When a sheet of GeS (+2.4% uniaxial strain in its plane, at right angles to a shortest lattice vector) is calculated with PBEsol, the conduction band minimum below the vacuum level is 3.4 eV.